compound	space group	system	functional	remark	result
monoclinic ZrO2	-	Ti_{i} diffusion, path: the lowest for long-range travel along one line, charge +4	DFT-r2SCAN	not checked against measurements	migration energy 2.23 eV
cubic RuAl	No. 221	vacancy-mediated tin diffusion, Al-site substitutional–vacancy pair, vacancy also on the Al site	DFT-r2SCAN	not checked against measurements; a structure wasn't relaxed in its final electronic state; activation energies built on it missed their lab check	migration energy for three-dimensional diffusion 3.56 eV; highest saddle-point energy for solute jumps, relative to the most stable solute–vacancy pair 3.56 eV
3C-SiC	No. 216	Au_{i} diffusion, path: the lowest for long-range travel, charge +1	DFT-PBEsol	not checked against measurements	migration energy 1.61 eV; migration volume (positive if pressure raises the barrier) 1.6 Å3; dE_m/dε for in-plane biaxial strain, (001) plane (ε > 0 in tension, min. over orientations) -56 meV/%; strain derivative of the migration barrier for biaxial strain in the (001) plane (tensile positive), maximum over orientations -16 meV/%; lower limit over orientations of the slope of hopping barrier versus tensile strain, uniaxial loading along [110] -143 meV/%; largest (most positive) strain coefficient of the migration energy among orientations, under uniaxial tension along [110] 84 meV/%
Ta	P42/mnm	Co migration by the interstitial mechanism	DFT-r2SCAN	not checked against measurements; activation energies built on it missed their lab check	migration energy for three-dimensional diffusion 1.18 eV